Computed values

α-PbO2-type TiO2 co-doped with 1 Al on Ti sites and 1 F on O sites in 16 formula units (most stable arrangement identified, P1 cell fully relaxed at 0 GPa) was studied in HSE06 on r2SCAN+rVV10 geometries (remark: not checked against measurements; the α-PbO2-type cell's phonons weren't tested), where its theoretical VBM–CBM gap equals 4.25 eV.